## Sc4RuPt3 (space group I4/mmm, no. 139)
DFT-r2SCAN results
ε2^inter(0.5 eV): 77
ε2^inter(0.75 eV): 52
ε2^inter(1 eV): 34
ε2^inter(1.25 eV): 18
ε2^inter(1.5 eV): 15
ε2^inter(2 eV): 9.8

## Sr2PtZn3Sn4 (space group P-4m2, no. 115)
DFT-r2SCAN results
electronic density of states at the Fermi level N(EF): 0.34 per eV per atom